Calculations on a substitutional aluminum dopant paired with a substitutional nitrogen dopant in diamond cubic silicon (Cs-symmetric defect, net charge -1) with PBEsol at r²SCAN's lattice yield a ⟨d(N–Si)⟩ (defect N, 2 neighbors, 64-site cell, 1 k-point) of 1.827 Å and an Al-N bond distance at the defect in the 64-site cell with one k-point of 1.959 Å.